Calculated properties

tetragonal GaCoGe (P4/nmm), ε_biax = +2.4% in the (001) plane; MACE-MPA-0 (machine-learned potential); average volume per atom: 14.8 Å^3/atom
orthorhombic IrNiRh4Zr2 (Cmmm); MACE-MPA-0 (machine-learned potential); average volume per atom: 15.4 Å^3/atom
Ba2SrRu3O9 (R-3m); SevenNet-l3i5 (machine-learned potential); average volume per atom: 14.0 Å^3/atom
hexagonal Cu6WTi2 (P6/mmm), external pressure of 4.5 GPa; PBEsol; average volume per atom: 12.5 Å^3/atom